DFT results

rhombohedral Zr2HfS3 (R32) by DFT-PBE -> formation energy referenced to the P-6m2 phases of HfS and ZrS 0.663 meV/atom